DFT results

## orthorhombic Sr<sub>8</sub>Ag<sub>7</sub>Cu(AsO<sub>4</sub>)<sub>8</sub> in Cmm2, No. 35
r2SCANh results
formation energy from the elements: -1.82 eV atom⁻¹